First-principles data

- BaAl4O7 in C2/c, monoclinic, p-type carriers: HSE06 + SOC Seebeck coefficient at room temperature and a carrier concentration of 1e+18 cm⁻³ 681 μV K⁻¹, Seebeck coefficient at room temperature and a carrier concentration of 1e+19 cm⁻³ 482 μV K⁻¹, Seebeck coefficient at room temperature and a carrier concentration of 1e+20 cm⁻³ 282 μV K⁻¹, Seebeck coefficient at room temperature and a carrier concentration of 1e+21 cm⁻³ 65 μV K⁻¹
- SrAs in P-62m, hexagonal, electron carriers: r2SCAN + SOC (remark: The undoped crystal's own electrons and holes change the coefficient by 10 μV/K or more up to 10¹⁹ per cm³ at 600 K and up to 10¹⁹ at 900 K, and the second set's often at heavier doping and lower temperature too. Those values hang on the gap, and on giving electrons and holes the same relaxation time. r2SCAN usually makes a gap too narrow. HSE06 gives these bands a gap of 0.55 eV) Seebeck coefficient at room temperature and a carrier concentration of 1e+18 cm⁻³ -398 μV K⁻¹, Seebeck coefficient at room temperature and a carrier concentration of 1e+19 cm⁻³ -213 μV K⁻¹, Seebeck coefficient at room temperature and a carrier concentration of 1e+20 cm⁻³ -82 μV K⁻¹, Seebeck coefficient at room temperature and a carrier concentration of 1e+21 cm⁻³ -36 μV K⁻¹
- Sr2CaV2O8 in R-3m, rhombohedral, p-type carriers: HSE06 + SOC Seebeck coefficient at room temperature and a carrier concentration of 1e+18 cm⁻³ 685 μV K⁻¹, Seebeck coefficient at room temperature and a carrier concentration of 1e+19 cm⁻³ 487 μV K⁻¹, Seebeck coefficient at room temperature and a carrier concentration of 1e+20 cm⁻³ 296 μV K⁻¹, Seebeck coefficient at room temperature and a carrier concentration of 1e+21 cm⁻³ 149 μV K⁻¹
- BaLaCuTeS2 in Cmcm, orthorhombic, electron carriers: HSE06 + SOC Seebeck coefficient at room temperature and a carrier concentration of 1e+18 cm⁻³ -450 μV K⁻¹, Seebeck coefficient at room temperature and a carrier concentration of 1e+19 cm⁻³ -255 μV K⁻¹, Seebeck coefficient at room temperature and a carrier concentration of 1e+20 cm⁻³ -93 μV K⁻¹, Seebeck coefficient at room temperature and a carrier concentration of 1e+21 cm⁻³ -23 μV K⁻¹